First-principles data

PBE gives Cs4PtCrSe4 (Pmmn) a net spin moment of 0.00 μ_B/atom.